Computed values

A neutral At_Cd center in a sheet of CdAt2 (cell size N_atoms = 36) was studied in r²SCAN, where its ionization potential equals 5.5 eV. Within BEEF-vdW, a Li_Cu center in L12 Cu3Zn (1 in every 24 substituted) is found to have a density of states within about 0.4 eV of the Fermi level of 0.272 states/eV per atom. Nb4N5 (1 0 0) (I4/m, No. 87) (film thickness 13.7 Å) was studied in PBEsol, where its calculated band gap equals 0.0 eV. Within HSE06, La3AgAl3Ge2 (P31m, No. 157) is found to have a density of states within about 0.4 eV of the Fermi level of 0.358 states/eV per atom.